Formula & Symmetry & Functional & Result \\
\hline
Ba4Ru3O10 & Cmce & SCAN & formation energy -2.20 eV per atom \\
chalcopyrite ZnGeP2 & - & DFT-LDA & elastic constant C33 139 GPa; elastic constant C44 70.1 GPa; elastic constant C66 69.8 GPa \\